First-principles data

At the r²SCAN+rVV10//rev-vdW-DF2 level, the reaction NH* → H* + N* on Mo(110) (remark: not checked against measurements) shows a surface reaction energy ΔE, each adsorbate in its own cell of -0.25 eV.
At the RPBE//rev-vdW-DF2 level, Al(CH3CH(CH2)CH3)F2* → Al(CH3CH(CH2)CH3)F* + F* on the Al-terminated RuAl(100) surface (remark: this method puts whole depositions too far uphill) shows a surface reaction energy ΔE, each adsorbate in its own cell of 0.65 eV.
According to ωB97M-V//r²SCAN+rVV10, the reaction O-H* + Ru(tmm)(CO)3 → O-Ru(CO)3(tmm·H)* (Ru(tmm)(CO)3 = tricarbonyl(trimethylenemethane)ruthenium) at a full inhibitor layer of aniline (bound by aniline → C6H6N* + H*; 1.4 per nm²) on dehydrated surface of amorphous SiO2 bearing strained, exposed Si centers and 1.4 free OH groups per square nanometer (1.45 nm² cell) (remark: not checked against measurements; one patch of a glass that a learned potential made; the slab has a lower form) has a reaction energy with the products still adsorbed, referenced to the separated reactants of -0.75 eV.
At the r²SCAN+rVV10//rev-vdW-DF2 level, dissociation of adsorbed cyclo[CH2CH2CH2CH2CHCH] into cyclo[CH2CH2CH2CHCHCH]* and H* on Ru(0001) (remark: not checked against measurements) shows a surface reaction energy ΔE, each adsorbate in its own cell of -0.72 eV.
At the optB88-vdW//rev-vdW-DF2 level, CCO* dissociation into CO* and C* on Pt(111) (remark: not checked against measurements) shows a surface reaction energy ΔE, each adsorbate in its own cell of -0.56 eV.
At the rev-vdW-DF2 level, the dissociation of adsorbed HCO into adsorbed CH and O on Ni/Si-terminated NiSi(010) (b < a < c setting) (remark: not checked against measurements) shows a surface reaction energy ΔE, each adsorbate in its own cell of -1.08 eV.
According to RPBE//rev-vdW-DF2, RhHCl2* → RhCl2* + H* on Rh(111) (remark: this method puts whole depositions too far uphill) has a surface reaction energy ΔE, each adsorbate in its own cell of -0.10 eV.
According to RPBE//rev-vdW-DF2, the reaction CH3CH* → CH3* + CH* on Si-terminated C49-TiSi2(021) (axes a < c < b) (remark: not checked against measurements) has a surface reaction energy ΔE, each adsorbate in its own cell of -0.72 eV.
At the ωB97M-V//r²SCAN+rVV10 level, the reaction O-H* + HfCp(NMe2)3 → O-Hf(C5H5)(NMe2)2* + HNMe2 (HfCp(NMe2)3 = (cyclopentadienyl)tris(dimethylamido)hafnium) at a full inhibitor layer of butanoic acid (bound by nPrCOOH + OH* → C4H7O2* + H2O; 5.0 per nm²), less one molecule per cell, on a-HfO2 with a surface OH coverage of 6.7 per nm² (1.19 nm² cell) (remark: not checked against measurements; a surface atom is drawn up, over an unknown barrier; one patch of a glass that a learned potential made) shows a reaction energy with the products still adsorbed, referenced to the separated reactants of -0.33 eV and a reaction energy to the fully separated products, referenced to the separated reactants of -0.16 eV.
According to r²SCAN+rVV10//rev-vdW-DF2, bond cleavage in Mo(NH3)F5* yielding Mo(NH3)F4* and F* on the Mo/N-terminated (001) facet of β-phase Mo2N (remark: this method puts whole depositions too far uphill; may include the slab's own magnetism) has a surface reaction energy ΔE, each adsorbate in its own cell of -2.13 eV.
According to r²SCAN+rVV10, the reaction Ge (second layer) + Si (top layer) → Ge (top layer) + Si (second layer) (direct exchange between the top two layers; the two bonded atoms swap places directly, with no adatom or vacancy to help) on clean (001) surface of silicon with 2×1 periodicity (2.36 nm² cell) (remark: not checked against measurements; a bare dimer is flat rather than buckled in some state) has a ΔrE of -0.15 eV and a reaction energy for forming the product at the most favorable site found of -0.33 eV.
According to RPBE//rev-vdW-DF2, the reaction SiF2(a) → SiF(a) + F(a) on RhSi(011) in the MnP structure with Si termination (axes b < a < c) (remark: not checked against measurements) has a surface reaction energy ΔE, each adsorbate in its own cell of -0.07 eV.
At the HSE06-D3(BJ)//r²SCAN+rVV10 level, the reaction O-H* + Mo(NtBu)2(NMe2)2 → O-Mo(NtBu)2(NMe2)* + HNMe2 (Mo(NtBu)2(NMe2)2 = bis(tert-butylimido)bis(dimethylamido)molybdenum) on β-Si3N4(0001) with 6.0 OH and 6.0 NH per nm² (1.50 nm² cell) (remark: not checked against measurements; the slab has a lower form) shows a reaction energy with the products still adsorbed, referenced to the separated reactants of -1.72 eV, a reaction energy to the fully separated products, referenced to the separated reactants of -1.39 eV and an E_des of the gaseous product of 0.33 eV.
According to optB88-vdW//r²SCAN+rVV10, the reaction EtSH → SH* + C2H5* (EtSH = ethanethiol) on bare (111) face of copper (0.88 nm² cell) (remark: not checked against measurements) has a reaction energy with the products still adsorbed, referenced to the separated reactants of -0.61 eV.
According to optB88-vdW//rev-vdW-DF2, the loss of one Cl atom from adsorbed Al(C2H5)3Cl to the Al/Ir-terminated IrAl(110) surface, leaving Al(C2H5)3* and Cl* (remark: this method puts whole depositions too far uphill; a bond is so stretched that an adsorbate may be little more than its pieces) has a surface reaction energy ΔE, each adsorbate in its own cell of -0.27 eV.
According to RPBE//rev-vdW-DF2, the decomposition of adsorbed SiClN(C(CH3)(NCH3))(CH3) to adsorbed N,N'-dimethylacetamidinate and adsorbed SiCl over Si-terminated NiSi2(111) (Me-amd: N,N'-dimethylacetamidinate) (remark: not checked against measurements) has a surface reaction energy ΔE, each adsorbate in its own cell of -0.06 eV.